DFT results

(11-20) trigonal GaAl₂PAs₂ surface (P3m1, #156), 7.9 Å slab; HSE06@PBE; E_vac − E_CBM 3.96 eV
orthorhombic InTaO₄ (Cmmm, #65), germanium substituting for indium, in-plane biaxial strain of +2%, (100)-oriented ({110} in the tetragonal setting), 1 of 4 sites doped; DFT-PBE; lattice constant a 6.725 angstrom; length of lattice vector b 7.239 angstrom; c 3.229 angstrom; average distance from the dopant site to its 6 nearest neighbors 2.127 angstrom; relative variation of the volume per atom -0.844 %
GeSi5 (Imm2), (100) surface, 7.7 Å film, hydrogen-capped; HSEsol; calculated minimum direct band gap 1.841 eV
rhombohedral Cd₃HgSTe₃ (R3m, #160); PET-OMat-S+D3(BJ) (machine-learned potential); elastic constant C44 11.08 GPa; Poisson's ratio νH in the Hill approximation 0.341; longitudinal sound speed in the polycrystalline material 2.937 km s⁻¹; polycrystalline shear wave velocity 1.444 km s⁻¹; θD from elastic constants 151.8 K
tetragonal HfO₂; rVV10 (remark: doubtful: it includes the strain energy of another functional's geometry); formation energy -3.74 eV/atom [lab value: HfO2 (phase not stated): formation enthalpy = -1113.7 kJ/mol]
(100) tetragonal In₂AlSb₃ surface (I-4m2, #119), 9.1 Å slab; DFT-PBEsol; calculated Eg 0.66 eV
tetragonal LiCaMg₂ (P4/mmm, #123), neutral boron interstitial, 32-atom supercell, referenced to the pure elements; DFT-PBE; defect formation enthalpy ΔHf 1.16 eV
(100) orthorhombic GeZrO₄ surface (Cmmm, #65), 6.6 Å slab; HSE06@PBE; E_vac − E_CBM 5.95 eV
ScYN2 (P4/mmm); DFT-PBE (remark: doubtful: the gap is so narrow that the bands may be crossed or inverted); calculated Eg 0.07 eV
(11-20) rhombohedral In₂Ga₂AlSb₅ surface (R3m, #160), 4.5 Å slab; DFT-HSE06; E_vac − E_CBM 3.57 eV
(100) tetragonal VMnC surface (I-4m2, #119), 3.9 Å slab; PW91 (remark: doubtful); DOS near EF (about ±0.2 eV) 1.115 states/eV per atom
rhombohedral ScAlO₃ (R3c, #161); rigid-ion Morse (force field); G_VRH 106.2 GPa; Hill-averaged Young's modulus 272.9 GPa; elastic constant C11 408.2 GPa; elastic constant C12 170.7 GPa; elastic constant C13 119.4 GPa; elastic constant C33 302.4 GPa [lab value: ScAlO3 (perovskite, Pnma): shear modulus = 140 GPa (isotropic aggregate value)]